Computed values

According to DFT-PBE, Ni<sub>3</sub>Co<sub>3</sub>Fe<sub>2</sub> [P-4m2, #115] has a calculated band gap E<sub>g</sub> of 0.0 eV.
At the DFT-HSE06 level, Ga<sub>6</sub>As<sub>4</sub>BiSb [Pmn2<sub>1</sub>, #31] (superlattice, 2/2 stacking) (remark: doubtful: the step to a band edge, which was taken from another method's bands, may not hold here) shows a calculated band gap E<sub>g</sub> of 0.0 eV.
At the HSE06@PBE level, NaBiTe2 [I41/amd] shows a calculated band gap E<sub>g</sub> of 0.8 eV.
At the DFT-PBE level, ordered Zr<sub>0.5</sub>Ti<sub>0.5</sub>Ge [Pmma, #51] shows a calculated band gap E<sub>g</sub> of 0.0 eV.
According to PBE+D3(BJ), ordered Zr<sub>0.5</sub>Ti<sub>0.5</sub>Se<sub>2</sub> [P-3m1, #164] (superlattice, 1/1 stacking) has a calculated band gap E<sub>g</sub> of 0.0 eV.
At the DFT-HSE06 level, a sheet of InS (untwisted bilayer, S facing a hollow of the other layer) shows a calculated band gap E<sub>g</sub> of 2.2 eV.
At the DFT-HSE06 level, Ga<sub>3</sub>As<sub>2</sub>Sb [I-4m2, #119] shows a calculated band gap E<sub>g</sub> of 0.6 eV.
According to GLLB-SC, MgGeAsP [I212121] (1 + 1 superlattice) has a calculated band gap E<sub>g</sub> of 2.3 eV.